Task: estimate the r2SCAN+rVV10 result for hexagonal K₃Bi intermetallic (P6₃cm).
Answer: energy spacing of the two uppermost valence bands 0.00 eV

Task: estimate the DFT (r2SCAN) result for orthorhombic Mg₂GaPN₄ (Pmn2₁).
Answer: energy spacing of the two uppermost valence bands 0.40 eV

Task: estimate the DFT (r2SCAN) result for Pm6ZnSi2S14 (P3).
Answer: energy spacing of the two uppermost valence bands 0.01 eV

Task: estimate the r2SCAN+rVV10 result for K2AgAsBr6 (R-3).
Answer: energy spacing of the two uppermost valence bands 0.68 eV

Task: estimate the DFT (r2SCAN) result for triclinic Sr₆Nb₂O₁₁ (strontium niobium oxide) (P1).
Answer: energy spacing of the two uppermost valence bands 0.00 eV

Task: estimate the r2SCAN+rVV10 result for triclinic C₅H₈N₆OS₂ (P1̄).
Answer: energy spacing of the two uppermost valence bands 0.04 eV

Task: estimate the DFT (r2SCAN) result for AgScSnSe3 (Cmcm).
Answer: energy spacing of the two uppermost valence bands 0.23 eV

Task: estimate the r2SCAN+rVV10 result for monoclinic Sn₂ClF₃ (P2₁/m).
Answer: energy spacing of the two uppermost valence bands 0.12 eV

Q: What does DFT (r2SCAN) give for NaLi3GeO4 (I41/a)?
A: The energy spacing of the two uppermost valence bands is 0.00 eV.

Q: What does r2SCAN+rVV10 give for monoclinic V₂O₅ (vanadium oxide) (C2/m)?
A: The energy spacing of the two uppermost valence bands is 0.10 eV.

Q: What does DFT (r2SCAN) give for orthorhombic Cd₂UOsO₈ (cadmium uranium osmium oxide) (Cmmm)?
A: The energy spacing of the two uppermost valence bands is 1.72 eV.

Q: What does DFT (r2SCAN) give for rhombohedral Tl₂Sr(SeO₄)₂ (R3̄m)?
A: The energy spacing of the two uppermost valence bands is 0.00 eV.